An ordered monolayer of the aminosilane C15H35NOSi (O-H* + R-SiMe2(NMe2) → O-SiMe2R* + HNMe2, R = 11-hydroxyundecyl) on (0001)-oriented α-Al₂O₃ with a hydroxylated surface (15.3 bridging OH sites/nm²) (grafting density 2.56 molecules/nm², 2 per simulation cell) was studied in r2SCAN+rVV10 on rev-vdW-DF2 geometries (remark: not checked against measurements), where its reaction energy per molecule (from the uncoated surface and the gas, negative if favourable) equals -1.16 eV.
An ordered monolayer of the phosphonic acid C8H19O3P (R-PO(OH)2 → RPO3* + H2, R = octyl) on pristine (111) facet of Rh (grafting density 4.6 molecules/nm², 2 per simulation cell) was studied in BEEF-vdW on rev-vdW-DF2 geometries (remark: not checked against measurements), where its reaction energy per molecule (from the uncoated surface and the gas, negative if favourable) equals -0.66 eV and its work function of the uncoated surface equals 5.36 eV.